Simulation summary

Si-O hydrolysis in SiF3-OSi(NH2)3 (SiON cluster model, aqueous, H3PO4-assisted), plus 3 explicit H2O, etchant conc. 1 M, proceeding associatively on a path other than the lowest found
functional: ωB97M-V/SMD//B3LYP-D4
remark: this method missed its lab check; rough, as a constrained structure stands in for a saddle
free energy of activation ΔG_act (25 °C, max. rise from reactants or any prior minimum): 37.5 kJ/mol

non-crystalline InGaZnO4 formed by cooling at 3 kelvin per picosecond, O atom (of a hydroxyl; neighbours Zn at 1.97 Å (which has 4 O), Zn at 2.05 Å (4 O), In at 2.23 Å (6 O); H at 0.988 Å; 0.99 Å from the defect) at interstitial H (charge +1; as a hydroxyl; nearest metals In at 2.3 Å, Zn at 2.4 Å, Zn at 2.4 Å, Ga at 2.7 Å and In at 2.8 Å)
functional: HSE06 on r2SCAN geometries
remark: such values missed their lab check; a learned potential made the glass; includes a lasting rearrangement of the glass
¹⁷O quadrupolar coupling constant C_Q: -4.43 MHz
quadrupolar asymmetry parameter ηQ: 0.21

gas-phase dissociation SnCl4(py) → SnCl4 + pyridine, py: pyridine
functional: r2SCAN-D4//ωB97X-D3(BJ)
remark: not checked against measurements
D_0: 0.71 eV

reaction SnH3(OH)(g) + e⁻ → SnH3(g) + OH⁺(g) + 2e⁻
functional: CCSD(T)//ωB97X-D3(BJ)
remark: not checked against measurements
thermochemical onset at 0 K: 16.82 eV

the reaction CH3I* → CH3* + I* on Si-terminated CoSi2(111)
functional: r2SCAN+rVV10//rev-vdW-DF2
remark: not checked against measurements
energy of reaction with all species adsorbed separately: -1.61 eV

non-polar orthorhombic (Pbcn) HfO2 with Ta on 3.12% of the cation sites and N on 1.56% of the anion sites, stress-free, one quasi-random Hf31TaO63N cell
functional: r2SCAN+rVV10
cell volume normalized per cation site: 36.37 Å³

GaMe3 adsorbed on β-Si3N4(0001) with 6.0 F and 6.0 NH per nm², coverage 0.67 per nm², intact
functional: r2SCAN+rVV10
shortest bond from adsorbate Ga to surface F: 2.35 Å

originally adsorbate-free amorphous HfO2 following oxygen-to-bromine exchange (0.8 O removed per nm², 2 Br added per O removed), 1.20 nm² slab cell
functional: r2SCAN+rVV10
remark: one patch of a glass that a learned potential made
Ev of the slab's upper half relative to E_vac: -7.29 eV
LUMO energy of the top half of the slab with respect to the vacuum level: -3.22 eV

adsorption of HCOOH on Ta-terminated θ-TaN(0001) (bare), undissociated, 1.12 molecules/nm²
functional: r2SCAN+rVV10
remark: the surface is metastable, as it has a lower form; at best metastable, as a reacted form is lower in r2SCAN+rVV10
deformation energy of the surface: 0.16 eV
ΔE_def of the adsorbate: 4.03 eV
interaction energy between the distorted adsorbate and distorted surface: -6.96 eV
Ec^nl contribution to E_ads: -0.33 eV
adsorption ΔZPE: 0.00 eV
harmonic wavenumber of the highest-frequency adsorbate mode: 3613 cm⁻¹

Mo(110) surface with a 1/2 ML (2×1) oxygen overlayer in threefold sites, Ta atom (in C8H24N4Ta; bonded to 4 N, and to 2 O of the surface) of reacted Ta(NMe2)5 (split into C8H24N4Ta (on Mo and O) and C2H6N (on Mo)), adsorbed at a surface density of 0.89 × 10¹⁴ per cm²
functional: RPBE ΔSCF on r2SCAN+rVV10 geometries
remark: its lab check passed, but had no case like this; its calibration, in a metal, may not carry over; other products may be lower; less sure for a transition metal in a compound
Ta 4f7/2 binding energy (referenced to the Fermi level, calibrated to one measured line): 24.93 eV

Mn at the Σ7 (321)[-111] symmetric tilt grain boundary in fcc Cu, substituting for Cu 1.1 Å from the boundary plane, one solute atom per 0.96 nm²
functional: DFT (r2SCAN)
remark: this method missed its lab check
energy change on moving the solute from a substitutional site in bulk Cu to the segregation site: -0.13 eV

unimolecular decomposition SiHFCl2⁻ → H + SiFCl2⁻ in vacuum
functional: ωB97M-V//ωB97X-D3(BJ)
remark: not checked against measurements
energy of dissociation at 0 K: 1.36 eV

krypton–rubidium neutral-atom pair in isolation, collision treated classically, repulsive wall only, lowest state found, as a function of relative translational energy
functional: scalar-relativistic MP2
remark: not checked against measurements
diffusion cross-section Q⁽¹⁾ at E = 100 eV: 5.33 Å²
diffusion cross-section Q⁽¹⁾ at E = 300 eV: 3.04 Å²
diffusion cross-section Q⁽¹⁾ at E = 1000 eV: 1.53 Å²
diffusion cross-section Q⁽¹⁾ at E = 3000 eV: 0.803 Å²

o-ZrO2 (Pca2₁, polar), film orientation (001), biaxial strain ε = +1%
functional: HSE06 on r2SCAN+rVV10 geometries
remark: not checked against measurements
calculated band gap: 5.52 eV

alpha-quartz SiO2 in P3221, S on O's site next to a vacancy of O, net spin 1 μB at charge +1 and 0 μB at charge 0, in a metastable form at charge 0
functional: DFT (r2SCAN)
remark: one charge is never the lowest (negative U); such energies were too low in their lab check
vertical emission energy for radiative capture of an electron by the defect in charge state +1: 1.15 eV
Franck-Condon photoionization energy for electron release from charge 0: 3.95 eV
Eem for hole capture at q = 0 (vertical, if radiative): 2.66 eV
vertical optical ionization energy, hole to the valence band, initial charge state +1: 5.46 eV

pristine Ru(0001), reaction CoCp(CO)2 → C7H4CoO2* + H* (by C-H scission; CoCp(CO)2 = dicarbonyl(cyclopentadienyl)cobalt) at a full inhibitor layer of butanethiol (bound by BuSH → C4H9S* + ½ H2; 5.7 per nm²), less one molecule per cell,, A = 1.57 nm², P = 10 Pa
functional: transition-state theory on rev-vdW-DF2//r2SCAN+rVV10
remark: not checked against measurements; with estimated vibrations
Arrhenius activation energy of the reaction from the adsorbed state at 250 °C: 0.72 eV
base-10 logarithm of the unimolecular rate constant from the adsorbed state in s⁻¹ at 250 °C: 4.7
log10(k_rev/s⁻¹) at 250 °C: 8.4
decadic logarithm of the reaction probability per incident molecule at 250 °C: -9.6

BHOC(CH3)(CHC(CH3)(O)) adsorbate on Rh(211)
functional: rev-vdW-DF2
remark: a bond is so stretched that an adsorbate may be little more than its pieces; some starts fell apart, so it may be short-lived
shortest B–Rh bond length between adsorbate and surface: 2.07 Å
shortest H–Rh bond length between adsorbate and surface: 1.83 Å
shortest C–Rh bond length between adsorbate and surface: 2.14 Å
shortest O–Rh bond length between adsorbate and surface: 2.00 Å
adsorbate B–O bond length: 1.39 Å
maximum O-C bond length within the adsorbate: 1.48 Å

CaAg2Ge2 in I4/mmm
functional: r2SCAN + SOC
remark: not checked against measurements
square of the intraband plasma energy along the a axis: 24.4 eV²
squared Drude plasma frequency (ħω_p)² along c: 38.6 eV²

the gas-phase dissociation InCl2(OEt)⁻ → InCl(OEt)⁻ + Cl
functional: ωB97M-V//ωB97X-D3(BJ)
remark: not checked against measurements
energy of dissociation at 0 K: 2.86 eV

a 5-layer stack of BN in Ab Ca Ac Ca Ac stacking, sites lettered from the bottom, anions in capitals
functional: DFT (LDA)
remark: not checked against measurements
separation of the closest atomic planes of layers 1 and 2 (numbered bottom to top): 3.224 Å
separation of the closest atomic planes of layers 2 and 3 (numbered bottom to top): 3.248 Å
separation of the closest atomic planes of layers 3 and 4 (numbered bottom to top): 3.247 Å
separation of the closest atomic planes of layers 4 and 5 (numbered bottom to top): 3.247 Å

gas-phase dissociative ionization e⁻ + Se(OMe) → Se⁺ + OCH3 + 2 e⁻
functional: CCSD(T)//ωB97X-D3(BJ)
remark: not checked against measurements
thermochemical onset at 0 K: 11.97 eV

dissociation of adsorbed cyclo[C(CH2CH3)CH2CH2CH2CH2] into cyclo[C(CH2CH3)CH2CH2CH2CH]* and H* on Ni(111)
functional: RPBE//rev-vdW-DF2
remark: not checked against measurements
energy of reaction with all species adsorbed separately: -0.24 eV

dissociative electron attachment to gas-phase Ge2H4 yielding GeH2⁻ + GeH2, parent molecule: digermene
functional: r2SCAN-D4//ωB97X-D3(BJ)
remark: not checked against measurements
thermochemical onset at 0 K: 0.82 eV

an isolated pair of neutral Mg and Ba atoms, lowest electronic state found
functional: scalar-relativistic r2SCAN
highest occupied molecular orbital energy at a separation of 1.8 Å: -3.43 eV
highest occupied molecular orbital energy at a separation of 2 Å: -3.28 eV
highest occupied molecular orbital energy at a separation of 2.2 Å: -3.03 eV
highest occupied molecular orbital energy at a separation of 2.4 Å: -2.76 eV
highest occupied molecular orbital energy at a separation of 2.6 Å: -2.53 eV
highest occupied molecular orbital energy at a separation of 2.8 Å: -2.36 eV